substitutional As on the Al site near the interface of Al$_{2}$O$_{3}$ on cation-terminated In$_{0.5}$Ga$_{0.5}$As(001), 1.5 Å into the amorphous Al2O3 from interface 1, the upper cation-terminated (001) face of In0.5Ga0.5As against Al2O3, at a site bonded to 4 O, Fermi level at the VBM of In0.5Ga0.5As, against grey As and fcc Al | HISS (remark: one site in one model; a hybrid's energy for a metal is a doubtful reference; not checked against measurements) | defect formation energy E$_{f}$ for q = 0 4.29 eV
Al$_{2}$O$_{3}$ on the Ga-terminated (001) face of GaAs, Ga dangling bond (backed by two As and one O) (charge +1; 0.9 Å into the GaAs from the interface; nearest its centre are Ga at 0.0 Å, O at 1.8 Å and As at 2.4 Å) in a stack | PBEsol on HSE06 geometries (remark: atoms' shifts narrowly missed their lab check; one small model of the interface) | initial-state contribution to the defect-induced Ga 2p binding-energy shift of an atom 4.1 Å from the defect's center 0.29 eV | initial-state contribution to the defect-induced O 1s binding-energy shift of an atom 4.1 Å from the defect's center 0.25 eV | initial-state contribution to the defect-induced As 3d binding-energy shift of an atom 4.1 Å from the defect's center 0.26 eV
MgZn$_{3}$Se$_{4}$ [P-43m], Ga dopant on a Zn site, an ordered alloy | r²SCAN | number of singly occupied orbitals in the +1 charge state 0.0 | number of singly occupied orbitals in the 0 charge state 1
loss of one H atom from adsorbed BHF$_{2}$ to the Rh(100) surface, leaving BF$_{2}$* and H* | r2SCAN+rVV10//rev-vdW-DF2 (remark: the same calculation in rev-vdW-DF2 missed its lab check; no saddle was found on the path) | top of the proposed energy profile, referenced to the adsorbed reactant 0.00 eV | top of the proposed energy profile, with the gas-phase reactant as the zero of energy -0.14 eV
(2×1)-reconstructed Si(100) surface with each dimer capped by one OH and one H and all OH on the same side of the row, band of the bend of OH bonded to Si (mixed with the Si-O stretch of OH bonded to Si; 3 modes per cell) at the reacting site before the step O-H* + HfCl4 → O-HfCl3* + HCl, 1.2 nm² cell | rev-vdW-DF2 (remark: not checked against measurements) | infrared intensity I$_{⊥}$ (per cell, field perpendicular to the surface plane) 58 km/mol
Mo [Im-3m], Pd randomly substituted for Mo, 12.0 per 100 lattice sites, atoms at rest, averaged over directions | r2SCAN + Kubo-Greenwood on PBEsol geometries | residual (zero-temperature) resistivity 56.7 μΩ cm | specific residual resistivity of the defects ρ$_{0}$/c 4.7 μΩ cm per % of sites
RhAl [Pm-3m], Mn on Rh's site, rich limits set by the pure elements or spontaneous vacancies, ignoring other compounds | RPBE on r2SCAN geometries (remark: not checked against measurements) | Mn impurity formation energy in the Rh-rich limit, referenced to bulk Mn 1.32 eV | Mn impurity formation energy in the Al-rich limit, referenced to bulk Mn -0.26 eV
the gas-phase abstraction Pt(MeCp)(CH3)3 + CF3 → Pt(cyclo[C(CH2)CHCHCHCH])(CH3)3 + CHF3 | ωB97X-D3(BJ) | C–H bond distance (reacting bond, first reactant) 1.10 Å | Mayer bond order (MBO) of the reactive C–H bond in the first reactant 0.95 | Hirshfeld stockholder charge of the first reactant's platinum atom 0.49 e | Hirshfeld atomic charge of the carbon at the reaction centre in the first reactant -0.11 e
AlN (wurtzite), Zn content 8.33% and Hf content 8.33% of cation sites, (0001) film at +2% biaxial strain, one quasi-random Al40Zn4Hf4N48 cell, lowest unconstrained path found for polarization reversal in 48 formula units | r2SCAN+rVV10 | cell volume per cation at the saddle point 22.25 Å^3 | transition-state c/a ratio 1.533 | calculated energy gap (at the transition state) 2.83 eV
indium gallium oxide (amorphous, 1 In per 2 Ga), O atom (bonded to 1 In and 2 Ga; 2.93 Å from the defect) at an O vacancy holding two H (charge +2; as one H on metal and a hydroxyl; the missing O was bonded to 1 In and 2 Ga; nearest metals Ga at 1.9 Å, In at 2.2 Å, Ga at 2.5 Å, Ga at 2.8 Å and Ga at 3.6 Å) | HSE06 on r2SCAN geometries (remark: such values missed their lab check; a learned potential made the glass) | electric quadrupole coupling constant C_Q of the O-17 nucleus 5.40 MHz
Si dangling bond back-bonded to three Si atoms near the HfSiO$_{4}$/Si(001) interface, 0.6 Å into the Si from interface 1, the upper (001) face of Si against HfSiO4, total charge 0, reaction: Si• + HF → Si-F + H | LC-ωPBE (remark: one path at one site in one model; the released atom ends up bonded, not free; the climb out of an intermediate well exceeds this barrier; more than one step, with one saddle converged; not checked against measurements) | activation energy of the reverse reaction 0.54 eV
gallium zinc oxide (amorphous, 2 Ga per 1 Zn), Ga atom (bonded to 4 O; 3.57 Å from the defect) at an O vacancy holding two H (charge +2; as one H on metal and a hydroxyl; the missing O was bonded to 2 Ga and 1 Zn; nearest metals Ga at 1.7 Å, Zn at 2.0 Å, Ga at 2.5 Å, Zn at 2.9 Å and Ga at 3.1 Å) | HSE06 on r2SCAN geometries (remark: such values missed their lab check; a learned potential made the glass; includes a lasting rearrangement of the glass) | ⁷¹Ga quadrupole coupling constant (C_Q) 9.7 MHz
GaN(10-10), with one OH on each top Ga and one H on each top N, after adsorbing 8.1 HCl per nm², reaction HCl(g) → HCl(surface, split or whole), 0.99 nm² cell | RPBE//r2SCAN+rVV10 (remark: not checked against measurements; a rebuilt layer, which a real surface needn't reach) | average reaction energy from zero to this coverage -0.63 eV | average reaction energy from 6.1 per nm² to this coverage -0.66 eV
reduced-density amorphous InGaZnO$_{4}$ (ρ = 5.24 g cm⁻³), In atom (bonded to 5 O; 2.84 Å from the defect) at interstitial H (charge +1; as a hydroxyl; nearest metals Zn at 2.4 Å, Zn at 2.4 Å, Zn at 2.7 Å, In at 2.8 Å and Ga at 2.9 Å) | HSE06 on r2SCAN geometries (remark: such values missed their lab check, which had only other elements; a learned potential made the glass; includes a lasting rearrangement of the glass) | ¹¹⁵In nuclear quadrupole coupling constant (C_Q) 147 MHz
missing O atom near the interface of SiO$_{2}$ with 4H-SiC(1-100), 3.1 Å into the amorphous SiO2 from interface 1, at a site bonded to 2 Si | HSE (remark: one site in one model) | net spin moment, q = 0 0.00 μ_B | shortest Si···Si separation across the vacancy, charge state 0 2.45 Å
neutral Re atom interacting with a neutral Os atom in vacuum, lowest electronic state found, spin-unrestricted | scalar-relativistic MP2 (remark: less sure, as one determinant describes the pair poorly; unlike r2SCAN's) | number of unpaired electrons (n$_{α}$ − n$_{β}$) at r = 1.8 Å 1 | number of unpaired electrons (n$_{α}$ − n$_{β}$) at r = 2 Å 1